DFT results

Calculations on rhombohedral NiF3 [R-3c] with DFT-r2SCAN yield a Γ-point frequency of the computational cell's topmost phonon branch of 573.8 cm-1 and a maximum local spin moment of 0.960 Bohr magnetons.
With PET-OMat-S (machine-learned potential), we obtain for CoTi [P4/mmm] (constrained to the CoMn lattice) a Γ-point frequency of the computational cell's topmost phonon branch of 422.3 cm-1.
Calculations on Nb3V3Ir2 [R32] with PET-MAD-S 1.6 (machine-learned potential) yield a Γ-point frequency of the computational cell's topmost phonon branch of 315.7 cm-1 and a formation energy referenced to the Pm-3n phases of Nb3Ir and V3Ir of 48.70 meV atom⁻¹.
With DFT-r2SCAN, we obtain for SnHfSiGeO7 [P1] a Γ-point frequency of the computational cell's topmost phonon branch of 953.5 cm-1.